Simulation summary

A surface Ru atom (bonded to 9 Ru, and to O of the adsorbate; 1.2 Å below the adsorbate-free surface's top heavy atom) beside intact adsorbed BuOH on Ru(0001)-p(2×2)-O (θ = 1/4, hcp sites) (coverage 0.99 per nm²) was studied in r2SCAN ΔSCF on r2SCAN+rVV10 geometries (remark: its lab check passed, but had no case like this), where its Fermi-referenced Ru 3d5/2 XPS binding energy calibrated to a single measured peak equals 279.69 eV, its XPS chemical shift of Ru 3d5/2 from the substrate component equals -0.31 eV, its initial-state component of the Ru 3d5/2 binding energy shift with respect to the substrate line equals -0.26 eV and its relaxation contribution to the Ru 3d5/2 chemical shift with respect to the substrate peak equals -0.05 eV.